DFT results

BLYP run on Ba2Pd2SiGe5 (space group No. 38) finished: energy of formation = -0.48 eV/atom
hybrid DFT (HSE06) run on Mg4HgZnO6 (space group No. 164) finished: energy of formation = -2.10 eV/atom